decomposition of SiH4* to SiH3* + H* over silicon-terminated tetragonal MoSi2(112) with preadsorbed bromine (6.5 atoms/nm²), lateral cell area: 1.24 nm² by RPBE//rev-vdW-DF2 (remark: not checked against measurements; the surface itself rearranges; the layer rearranges into a higher form than its reference, and a lower one may exist; the layer has a lower arrangement that the search missed) -> reaction energy with each species adsorbed separately 0.47 eV
SiHCl2 adsorbed on the O-precovered (12.9 nm⁻²), Si-terminated (112) surface of tetragonal WSi2, lateral cell area: 1.24 nm² by optB88-vdW//rev-vdW-DF2 (remark: the same calculation in rev-vdW-DF2 missed its lab check on clean surfaces; the surface itself rearranges; may include a further rebuilding of the surface) -> formation energy relative to HCl(g), SiH4(g) and H2(g) -2.22 eV
a vacancy of In beside an adatom of H in free-standing monolayer InSe by rev-vdW-DF2 (remark: one charge is never the lowest in HSE06 (negative U); such values missed their lab check) -> (0/+1) thermodynamic transition level above the valence band edge -0.12 eV, (0/+1) thermodynamic transition level below the conduction band edge 1.58 eV, vacuum-aligned ε(+1/0) -6.28 eV
bixbyite In2O3 [Ia-3], Sc on In's site, C2-symmetric In site, charge +2, no free-carrier scattering by PBEsol (partly with r2SCAN force constants) + T-matrix and Boltzmann transport (remark: the same calculation in r2SCAN missed its lab check on dopants that give free carriers; the defect's scattering is probably a little low) -> k_L (300 K, defect conc. 1e17 cm⁻³) 12.8 W/(m·K), phonon heat conductivity for 1 × 10¹⁸ defects per cubic centimetre at room temperature 12.8 W/(m·K), lattice thermal conductivity at room temperature for a defect concentration of 1 × 10¹⁹ cm⁻³ 12.6 W/(m·K), k_ph (300 K, defect conc. 1e20 cm⁻³) 11.2 W/(m·K), κ_L at room temperature with 1 × 10²¹ defects/cm³ 7.13 W/(m·K)
SiH3Cl* → SiH2Cl* + H* over RuSi(110) in the CsCl structure type, Ru/Si-terminated, carrying 3.1 PF3/nm², lateral cell area: 0.97 nm² by r2SCAN+rVV10//rev-vdW-DF2 (remark: the same calculation in rev-vdW-DF2 missed its lab check on clean surfaces' barriers) -> E_TS − E(separately adsorbed products) 0.47 eV, transition-state energy referenced to the vapour-phase reactant -1.22 eV, transition-state energy relative to that on the clean surface, both referenced to the gas phase 0.25 eV
O interstitial in amorphous In-Ga-Zn-O (In:Ga:Zn = 5:1:3), where, in charge state 0, a peroxide bond joins an O bound to Zn (2.03 Å) and In (2.18, 2.65 Å) with an O bound to In (2.10, 2.16 Å), E_F at the conduction band bottom, referenced to half the energy of O2 by r²SCAN (remark: a learned potential made the glass; not checked against measurements, and a related check on crystals missed; one site in one model) -> E_form, charge state -2 -0.19 eV
NbN [P-6m2], Fe diffusion via vacancies, substituting for N, as a complex with a vacant N site by optB86b-vdW on r2SCAN geometries (remark: the same calculation in r2SCAN missed its lab check) -> extrinsic diffusion activation energy (fixed vacancy concentration) 1.27 eV
Cu on Al sites at the coincidence-matched interface of Si-terminated 3C-SiC(111) with Al3Sc(111), one solute atom per 1.16 nm², with SiC strained 4.1% and 4.1% to fit a 4:13 surface-cell match at 13.9° rotation by r²SCAN (remark: this method missed its lab check; an idealized interface, with no sites tried inside the SiC; the conductor would break within itself first) -> Rice-Wang embrittlement energy per solute atom, signed negative for embrittlers and positive for cohesion enhancers, solute ending up on the Al3Sc fracture surface 0.50 eV, change in work of separation per unit area, solute on the Al3Sc fracture surface 0.07 J/m^2
a single Mo adatom on Al(111) with Mn in a quarter of its top layer by transition-state theory on PBEsol (remark: not checked against measurements; the adatom is metastable, as it's lower once it enters or rearranges the surface; a lower route may have been missed; the adatom is partly embedded, or the surface buckles under it; the added element's arrangement is assumed; the prefactor is assumed, and may be tenfold off) -> single-path hopping rate in the most favourable direction at 25 °C 2.4e-38 s⁻¹, single-path hopping rate in the most favourable direction at 100 °C 4.1e-28 s⁻¹, single-path hopping rate in the most favourable direction at 250 °C 2e-16 s⁻¹, single-path hopping rate in the most favourable direction at 400 °C 6.6e-10 s⁻¹
diamond cubic Si, point defect Cl_i, charge 0, spin 1/2, about C2 symmetry, nucleus: Si with 4 Si at 2.35 to 2.36 Å, 4.46 Å from the atom with the most spin, mean of 2 alike by PBEsol on HSE06 geometries (remark: the cell is far too small for this state; sensitive to the k-mesh; rough, as it's sensitive to the k-mesh; the isotropic part lacks core polarization) -> A_iso(²⁹Si) -14.8 MHz, anisotropic HF interaction constant b for ²⁹Si (defined by A∥ = a + 2b) -0.30 MHz
Al3Sc [Pm-3m], L12 structure, under a constant hydrostatic pressure of 4 GPa, in tension along [111], other stresses relaxed, stress and strain counted from the hydrostatic state by r²SCAN -> relative change in volume ΔV/V_0 under 15% tensile strain 11.7 %
CH3OH on Ir(111) with 9.7 preadsorbed O atoms per nm², lateral cell area: 1.03 nm² by rev-vdW-DF2 (remark: this method missed its lab check on clean surfaces; the layer rearranges into a higher form than its reference, and a lower one may exist; the search may have missed a lower arrangement of the layer) -> binding energy to the surface (negative if bound) -0.61 eV, ΔE_ads relative to the clean surface (positive = weaker adsorption) 0.09 eV